At the r2SCAN ΔSCF on r2SCAN+rVV10 geometries level, a surface Ru atom (bonded to 9 Ru, and to O of the adsorbate; 1.2 Å below the adsorbate-free surface's top heavy atom) beside intact adsorbed BuPO3H2 on Ru(0001), with a quarter layer of O in hcp hollows (2×2) (coverage 0.57 per nm²) (remark: its lab check passed, but had no case like this) shows a Ru 3d5/2 binding energy (referenced to the Fermi level, calibrated to one measured line) of 279.80 eV, an EB(Ru 3d5/2) − EB(substrate Ru 3d5/2) of -0.19 eV, an initial-state Ru 3d5/2 chemical shift referenced to the substrate signal of -0.14 eV and a final-state contribution to the Ru 3d5/2 core-level shift relative to the substrate peak of -0.05 eV.

According to HSE06 ΔSCF on r2SCAN+rVV10 geometries, a Ru atom (in a molecule with no bond to the surface; bonded to 10 C) of intact adsorbed (benzene)(1,3-cyclohexadiene)ruthenium on amorphous Al2O3 bearing 7.2 OH groups per square nanometer (coverage 0.90 per nm²) (remark: its lab check passed, but had no case like this; one small patch, and a learned potential made the glass; the surface is metastable, as it has a lower form; its calibration, in a metal, may not carry over; less sure for a transition metal in a compound) has a Ru 3d5/2 core ionization energy (relative to the vacuum level of the surface with no adsorbate, calibrated using one experimental peak) of 284.74 eV.

At the PBEsol ΔSCF on r2SCAN+rVV10 geometries level, a Ru atom (bonded to 7 C, and to 3 Mo of the surface) of intact adsorbed (2,4-dimethylpentadienyl)(ethylcyclopentadienyl)ruthenium on bare Mo(110) surface (coverage 0.89 per nm²) (remark: its lab check passed, but had no case like this; partly dissociated, with a bond stretched by over 18%; its calibration, in a metal, may not carry over; less sure for a transition metal in a compound) shows a Ru 3d5/2 binding energy (referenced to the Fermi level, calibrated to one measured line) of 279.88 eV.